We ran r2SCAN on Al1 In1 Sr1 Te4 (P4/nbm) and found that its direction-averaged hole mass mh (harmonic mean) is 0.606 m0. When the (10-11) surface of Y3Se2 (R-3c) (11.3 Å film) is calculated with r2SCAN, the density of states within about 0.2 eV of the Fermi energy is 0.795 states/eV per atom. When Re substituting for Sb (next to 6 Se) in Sb2Se2Te (R3m) (12.5% Re) is calculated with r2SCAN, the computed HOMO-LUMO gap is 0.000 eV. When As1 La1 O1 Rh1 (P4/nmm) is calculated with rMS-RPBEl, the density of states within about 0.4 eV of the Fermi energy is 0.477 states/eV per atom. When the Cu2 Ge3 Sr3(110) surface (Cmcm) (7.9 Å thick) is calculated with AM05, the workfunction is 2.3 eV. When the Al1 As3 B1 Ga1(010) surface (Imm2) (11.3 Å thick) is calculated with PET-OMAD-S (machine-learned potential), the surface energy per unit area is 0.7 J/m². When the point defect v(P)[0] in B1 Ga1 N1 P1 (Pmc21) (32-site supercell, all Δμ = 0 relative to the elemental phases) is calculated with PET-OMat-S (machine-learned potential), the energy of formation is 2.6 eV. We ran r²SCAN-L on Ir3 Ru1 (R-3m) and found that its density of states within about 0.2 eV of the Fermi energy is 0.941 states/eV per atom and its mean Fermi speed is 6.351 10⁵ m/s. We ran PET-OMat-S+D3(BJ) (machine-learned potential) on the point defect Zr(i)[0] in Hf4 S2 Se8 Zr1 (P3m1) (45-site supercell, all Δμ = 0 relative to the elemental phases) and found that its energy of formation is -1.6 eV. When the point defect Co(i)[0] in Br1 Co2 Na5 S4 (I4mm) (36 atoms per supercell) is calculated with PBEsol (remark: doubtful), the maximum atomic displacement in the host lattice is 1.089 Å. We ran OFR2 on a (110) film of Nb5Pd4As4 (about 7 Å thick, with Au for the outermost Pd) and found that its density of states within about 0.2 eV of the Fermi energy is 0.650 states/eV per atom. We ran PET-OMat-S (machine-learned potential) on Sc4InC2S (P-6m2) and found that its modulus of rigidity (Hill average) is 57.99 GPa, its VRH-averaged elastic modulus E is 142.7 GPa, its C11 is 196.8 GPa, its C12 is 55.84 GPa, its C13 is 32.84 GPa and its C33 is 164.0 GPa. We ran LDA on the Po1 Y1(001) surface (Fm-3m) (15.6 Å thick) (remark: doubtful: it includes the strain energy of another functional's geometry) and found that its surface energy per unit area is 0.5 J/m². We ran PET-OMat-S (machine-learned potential) on a neutral In-on-Al antisite (next to 3 As and 1 P) in In3AlP3As (Cm) (32-atom cell, from the pure elements) and found that its energy of formation is 0.7 eV. We ran SevenNet-l3i5 (machine-learned potential) on L21 GdAu2In and found that its formation energy from the elements is -0.7 eV per atom. We ran PBEsol on the Ba2 Cd1(110) surface (I4/mmm) (17.8 Å thick) and found that its surface energy per unit area is 0.4 J/m². We ran HSE06 on the Se5 Sr1 Y4(100) surface (C2/m) (11.8 Å thick) and found that its computed band-gap energy is 0.0 eV. When the Mg1 Y1 Zn1(10-10) surface (P-62m) (12.9 Å thick) is calculated with vdW-DF3-opt2 (remark: doubtful: it includes the strain energy of another functional's geometry), the surface energy per unit area is 1.3 J/m². When Sr2CaBN3 (P4/mmm) is calculated with HSE06, the formation energy from the elements is -1.0 eV per atom. When the Co1 Cu1 La1 P2(100) surface (I-4m2) (7.9 Å thick) is calculated with HSEsol, the workfunction is 3.9 eV. We ran PBEsol on Al1 Co1 Cu2 (C2/m) and found that its bulk elastic modulus is 165 GPa. When the point defect Sb(Sn) in Au1 Bi1 Sn1 (P3m1) (1/9 substitution) is calculated with MACE-MPA-0 (machine-learned potential), the substitution energy E_sub is 0.0 eV. When Ir2 Se3 Te3 V1 (Cm) is calculated with r2SCAN, the magnetization M is 0.2 μ_B/atom. When the point defect Ag(Nb) in cubic Laves phase NbCr2 (1/8 substitution) is calculated with BEEF-vdW, the substitution energy E_sub is 1.7 eV. We ran r²SCAN+rVV10 on a sheet of SnGeS3 (P21/c) (2 layers) and found that its ionisation energy is 5.7 eV. We ran mBEEF on HfIrRhSn (I-4m2) (remark: doubtful) and found that its density of states within about 0.4 eV of the Fermi energy is 0.354 states/eV per atom. We ran HSE06 on Al3 As2 In1 P2 (Pm) and found that its computed max. energy gap near EF is 1.712 eV and its computed HOMO-LUMO gap is 1.712 eV. When Sr substituting for Ba in BaCa2LaAg4 (R-3m) (1 in 4) is calculated with r2SCAN, the substitution energy E_sub is -0.1 eV. When the point defect Ir(Ti)[0] in Ir2 Nb3 Ti3 (R32) (32-site supercell, all Δμ = 0 relative to the elemental phases) is calculated with r2SCAN, the energy of formation is -0.3 eV. We ran PBEsol on Ag1 Te6 Ti3 (R-3) and found that its lowest optical phonon frequency at Γ (imaginary shown as negative) is 59.78 cm⁻¹. When a neutral Mg vacancy (site 2 of 5) in Mg13Co (C2/m) (28-atom cell, Mg-rich) is calculated with r²SCAN+rVV10, the energy of formation is 1.0 eV. We ran r2SCAN on the point defect Ge(Ga) (next to 4 P) in As2 Ga2 In5 P5 (Cm) (1/6 substitution) and found that its lattice parameter a is 7.179 Å, its length of lattice vector b is 4.145 Å, its cell length c is 23.71 Å, its mean distance between the dopant and its 4 nearest neighbours is 2.497 Å and its change in average atomic volume is 0.666 %.